rev-vdW-DF2 gives the band of the rock of CH3 bonded to Si (the highest in wavenumber of 3 such; 3 modes per cell) at the reacting site before the step O-SiMe3* + ZrCl4 → O-ZrCl3* + SiMe3Cl (earlier: SiMe3(NMe2) binds at O-H and loses NMe2 as HNMe2) on SiO₂(101) (α-cristobalite, 4.9 single silanols/nm²) (cell area 1.6 nm²) (remark: such values missed their lab check in r2SCAN+rVV10) a harmonic wavenumber (intensity-weighted mean) of 839 cm-1.
r2SCAN+rVV10 gives the band of the antisymmetric Ge-H stretch of GeH3 bonded to Ge (2 modes per cell) at the reacting site after the step Ge2H6(g) → Ge2H5* + H* (at the two atoms of one dimer (bare Si and bare Si)) on otherwise H-terminated Si(001)-2×1 (cell area 2.4 nm²) (remark: the product may have lower forms) a harmonic wavenumber (intensity-weighted mean) of 2149 cm-1, an anharmonic wavenumber (Morse estimate) of 2072 cm-1 and a harmonic wavenumber with D in place of H of 1532 cm-1.
r2SCAN+rVV10 gives the band of the N-H stretch of hydrogen-bonded NH bonded to two Si (the higher in wavenumber of 2 such; one mode per cell) at the reacting site after the step N-H* + SiHCl3 → N-SiHCl2* + HCl on (0001) face of beta-Si₃N₄ carrying 6.0 NH₂ sites and 6.0 NH sites per nm² (cell area 1.5 nm²) (remark: such values missed their lab check in r2SCAN+rVV10; the product may have lower forms) a harmonic wavenumber of 3312 cm-1 and a harmonic wavenumber with D in place of H of 2420 cm-1.
r²SCAN gives Ba on Hf's site next to S on O's site in monoclinic HfO2 (space group P21/c) (charge +4, at a 3-fold site of O, C1 symmetry, local vibrational mode: the highest of 3, mainly a stretch of O-S) (remark: its lab check passed, but had no case like this) a harmonic wavenumber of 945 cm-1, a harmonic wavenumber (³⁴S in place of ³²S at the defect's S) of 935 cm-1 and a harmonic wavenumber (¹⁸O in place of ¹⁶O at an O 1.54 Å from the defect's S) of 914 cm-1.
PBEsol predicts that the band of the skeletal bend at C bonded to O, two Ru and W (mixed with the skeletal bend at Ru bonded to C, O and 9 Ru; the 3rd highest in wavenumber of 3 such; one mode per cell) at the reacting site before the step W(CO)5* → W(CO)4* + CO* (earlier: W(CO)6 dissociates at its bond to CO) on clean Ru(0001) (cell area 1.0 nm²) (remark: such values missed their lab check in r2SCAN+rVV10) has a harmonic wavenumber of 381 cm-1.
rev-vdW-DF2 gives the band of the skeletal bend at N bonded to two C and two Ir (mixed with the skeletal bend at Ir bonded to 9 Ir and N; the 3rd highest in wavenumber of 3 such; one mode per cell) at the reacting site after the step Ti(NMe2)4 → Ti(NMe2)3* + NMe2* on clean Ir(111) (cell area 1.0 nm²) (remark: such values missed their lab check in r2SCAN+rVV10; the product may have lower forms) a harmonic wavenumber of 323 cm-1.
r2SCAN+rVV10 gives a gain peak (mostly the umbrella of CH3 bonded to three Mo) in the infrared difference spectrum (after less before, reacting groups only, field normal to the surface, 20 cm-1 line width) of the step OMe* → O* + CH3* (earlier: OMe is adsorbed alone) on clean Mo(110) (cell area 1.1 nm²) (remark: such values missed their lab check in r2SCAN+rVV10; the product may have lower forms) a harmonic wavenumber of 1294 cm-1.
PBEsol predicts that the band of the symmetric C-H stretch of CH3 bonded to C (3 modes per cell) at the reacting site before the step O-SiH2(NHtBu)* + H2O → O-SiH2(OH)* + tBuNH2 (earlier: SiH2(NHtBu)2 binds at O-H and loses NHtBu as tBuNH2) on a-InGaZnO₄ with 6.9 surface OH sites per nm² (cell area 1.2 nm²) (remark: such values missed their lab check in r2SCAN+rVV10; one small patch, and a learned potential made the glass) has a harmonic wavenumber (intensity-weighted mean) of 2933 cm-1.
rev-vdW-DF2 predicts that the band of the Ge-H stretch of GeH bonded to three Ge (2 modes per cell) beside the reacting site before the step B2H6(g) → BH3* + BH3(g) (at two bonded surface atoms (bare Ge and bare Ge)) on otherwise H-terminated Ge(110) (cell area 1.4 nm²) has a harmonic wavenumber (intensity-weighted mean) of 1935 cm-1.
r²SCAN gives a complex of S at the N position and Zn at the Ga position in gallium(III) nitride (charge 0, Cs symmetry, local vibrational mode: the 2nd highest of 3, in a phonon gap) (remark: its lab check passed, but had no case like this) a harmonic wavenumber of 415 cm-1 and a harmonic wavenumber (³⁴S in place of ³²S at the defect's S) of 405 cm-1.
HSE06 at r2SCAN's lattice predicts that O on As's site next to a vacancy of Al in zinc-blende AlAs (space group F-43m) (charge 0, C3v symmetry, local vibrational mode: the 3rd highest of 5, mostly of atoms other than the defect's O, 2-fold degenerate, in a phonon gap) (remark: its lab check passed, but had no case like this; the ground state's spin is unsure) has a harmonic wavenumber (64-site cell, one k-point) of 315 cm-1.
r²SCAN predicts that Be at the Si position in 4H-silicon carbide (4H polytype, charge -1, Cs symmetry, local vibrational mode: the 3rd highest of 3, mainly a stretch of C-Be, in a phonon gap) (remark: its lab check passed, but had no case like this) has a harmonic wavenumber of 695 cm-1 and a harmonic wavenumber (¹³C in place of ¹²C at a C 1.83 Å from the defect's Be) of 680 cm-1.
r2SCAN+rVV10 predicts that the band of the antisymmetric Mo-O stretch of O bonded to two Al and Mo (mixed with the skeletal bend at Al bonded to six O; 2 modes per cell) at the reacting site after the step O-H* + (O)2MoF4* → (O)3MoF3* + HF (earlier: MoF6 binds at O-H and loses F as HF, then the grafted group loses F as HF to another O-H) on hydroxylated α-Al₂O₃(0001) surface with 15.3 bridging OH groups per nm² (cell area 1.4 nm²) (remark: such values missed their lab check in r2SCAN+rVV10; the product may have lower forms; less sure, as it couples to atoms that were held) has a harmonic wavenumber (intensity-weighted mean) of 740 cm-1.
r²SCAN predicts that a complex of Mg at the In position and O at the P position in indium(III) phosphide (charge 0, C3v symmetry, local vibrational mode: the 4th highest of 4, 2-fold degenerate, in a phonon gap) (remark: its lab check passed, but had no case like this) has a harmonic wavenumber of 202 cm-1, a harmonic wavenumber (¹⁸O in place of ¹⁶O at the defect's O) of 200 cm-1 and a harmonic wavenumber (²⁶Mg in place of ²⁴Mg at the defect's Mg) of 199 cm-1.
HSE06 at r2SCAN's lattice predicts that a complex of O at the F position and a vacant F site in calcium fluoride (space group Fm3̄m, #225) (charge -1, C2v symmetry, local vibrational mode: the 2nd highest of 3) has a harmonic wavenumber of 470 cm-1.
r2SCAN+rVV10 gives the band of the symmetric C-H stretch of CH3 bonded to Si (3 modes per cell) at the reacting site after the step O-H* + SiMe3(NMe2) → O-SiMe3* + HNMe2 on hydroxylated m-ZrO₂(001) (7.5 μ-OH per nm²) (cell area 1.1 nm²) (remark: such values missed their lab check in r2SCAN+rVV10; the product may have lower forms) a harmonic wavenumber (intensity-weighted mean) of 3004 cm-1, an anharmonic wavenumber (Morse estimate) of 2876 cm-1 and a harmonic wavenumber with D in place of H of 2158 cm-1.